Calculated properties

amorphous phase of Ga2O3, reaction Ga-O + NH3 → Ga-NH2 + H-O of one molecule with one Ga-O bond, one representative bond, d(Ga–O) = 2.01 Å, forming ∠Ga–O–Ga = 112° and 136°, attacked Ga bound to 6 O, leaving O to 3 Ga by transition-state theory on r²SCAN+rVV10 (remark: not checked against measurements; a learned potential made the glass; other bonds change too; may be several orders of magnitude too high; the search is unsure in glasses with a metal; rough, as the saddle's unstable mode wasn't resolved; a higher saddle may lie on the way; no tunnelling or back reaction) -> log10 of the rate constant in s⁻¹ from the pre-reaction complex at 25 °C -1.9
B migration at Ru(10-10) (toward the bulk), 1.4 B nm⁻², initial state: lowest-energy site ≤ 2.15 Å deep, final state: lowest-energy site 2.15–4.3 Å deep by rev-vdW-DF2 + harmonic transition-state theory (remark: not checked against measurements; a host atom moved far off its site) -> log₁₀[k(200 °C)/s⁻¹] -14.5, log₁₀[k(300 °C)/s⁻¹] -9.7, log₁₀[k(400 °C)/s⁻¹] -6.4
N diffusion into the Al/Ni-terminated NiAl(110) surface, adsorbed nitrogen at 5.7 atoms per nm² (4 per cell), only the most loosely bound atom below the surface, moving from its most favorable site at most 2.15 Å deep to the most favorable one between 2.15 and 4.3 Å deep by rev-vdW-DF2 + harmonic transition-state theory (remark: not checked against measurements) -> log₁₀[k(200 °C)/s⁻¹] 12.3, log₁₀[k(300 °C)/s⁻¹] 12.4, log₁₀[k(400 °C)/s⁻¹] 12.5
outdiffusion of atomic boron at the aluminum/ruthenium-terminated RuAl(110) surface, 1.3 at./nm² of B, subsurface-to-surface migration between the most stable sites, starting depth up to 2.15 Å by BEEF-vdW + harmonic transition-state theory on rescaled rev-vdW-DF2 geometries and vibrations (remark: not checked against measurements) -> log₁₀[k(200 °C)/s⁻¹] 10.1, log₁₀[k(300 °C)/s⁻¹] 10.6, log₁₀[k(400 °C)/s⁻¹] 11.0
amorphous Si-O-C network in which 9% of the atoms are C and none are H (model stoichiometry Si42C10O64), reaction Si-O + HBr → Si-Br + H-O of one molecule with one Si-O bond, attack on Si bonded to 4 O, cleaving one typical 1.63 Å bond to O that bridges 2 Si at 134° by transition-state theory on r²SCAN+rVV10 (remark: not checked against measurements; the glass is a bond-switching model; may be several orders of magnitude too high; the attacked bond doesn't fully break; no tunnelling or back reaction) -> log10 of the rate constant in s⁻¹ from the pre-reaction complex at 25 °C -27.9, base-10 logarithm of the per-bond reaction rate in s⁻¹ under equilibrium with the gas phase (p = 1 bar, T = 25 °C) -28.9
outward diffusion of B at the Si-terminated tetragonal WSi2(112) surface, 1.2 B atoms/nm², from its most stable site up to 2.15 Å deep to that on the surface by r²SCAN+rVV10 + harmonic transition-state theory on rescaled rev-vdW-DF2 geometries and vibrations (remark: not checked against measurements) -> log₁₀[k(200 °C)/s⁻¹] 4.5, log₁₀[k(300 °C)/s⁻¹] 6.0, log₁₀[k(400 °C)/s⁻¹] 7.1
penetration of atomic phosphorus into the silicon-terminated (110) surface of Mo3Si, from the most stable adsorbed state of P to its most stable absorbed state at depth ≤ 2.15 Å, at 1.5 atoms/nm² by r²SCAN+rVV10 + harmonic transition-state theory on rescaled rev-vdW-DF2 geometries and vibrations (remark: not checked against measurements; the saddle leads to a state with a displaced host atom) -> log₁₀[k(200 °C)/s⁻¹] -23.3, log₁₀[k(300 °C)/s⁻¹] -17.1, log₁₀[k(400 °C)/s⁻¹] -12.7
outward diffusion of O at the Ti(0001) surface, 1.9 O atoms/nm², from its most stable site 2.15 to 4.3 Å deep to that up to 2.15 Å deep by BEEF-vdW + harmonic transition-state theory on rescaled rev-vdW-DF2 geometries and vibrations (remark: the same calculation in rev-vdW-DF2 missed its lab check; magnetic, but relaxed without spin; a lower route may have been missed) -> log₁₀[k(200 °C)/s⁻¹] -9.0, log₁₀[k(300 °C)/s⁻¹] -5.2, log₁₀[k(400 °C)/s⁻¹] -2.5